DFT results

crystal  symmetry  system  method  remark  result
HfZrNb2Si2  I4mm  Ge substituting for Si (next to 4 Hf, 4 Nb and 1 Zr), 1 in 10  HSE06  -  average DOS within approximately ±0.4 eV of the Fermi level 0.396 states/eV per atom
Cu2CdSiSSe3  Cm, monoclinic  -  PET-OMAD-S (machine-learned potential)  without LO-TO splitting  highest optical phonon frequency at Γ 454 1/cm
BaAuSn3  I4mm, tetragonal  -  PBEsol  -  E_form -0.6 eV per atom
Rb2PdSe2  Immm  -  SevenNet-l3i5+D3(BJ) (machine-learned potential)  -  average volume per atom 29 Å3/atom
TaRu5Al4  P4/mmm, tetragonal  neutral antisite aluminum on the tantalum sublattice (Al_Ta), 40-site supercell  r2SCAN  -  average DOS within approximately ±0.4 eV of the Fermi level 0.577 states/eV per atom
La2AuGa7  P-4m2, tetragonal  neutral interstitial carbon (C_i), 30-atom supercell, elemental reference states  r2SCAN  -  formation energy E_f 2.4 eV
TiVO4  Pmma, orthorhombic  -  HSE06  -  magnetization M 0.2 μB/atom
Mg2CrRh5B2  P4/mbm, tetragonal  carbon-on-boron substitution (C_B), substitution level 1/8  r2SCAN  not the ground state  a-axis length 9.390 Å; c-axis lattice parameter 2.898 Å; average bond length at the dopant site (6 nearest neighbors) 2.124 Å; relative change in mean atomic volume -0.091 %
La2PdNiCu  P2_1/m, monoclinic  -  PBEsol  -  minimum optical phonon frequency ω_min at the Γ point (imaginary modes negative) 48.50 1/cm
W2Mo4C5Si  P3m1, trigonal  -  HSE06  -  E_form -0.1 eV per atom
LaIrGeN  -  film, in (100) orientation,, thickness ≈ 10 Å, indices referred to the ordered cell, Ru substituted for the outermost Ir  HSE06  -  computed Eg 0.0 eV
PtAg3  Pm-3m, cubic  indium-on-silver substitution (In_Ag), substitution level 1/24  HSE06  -  substitution energy E_sub -1.3 eV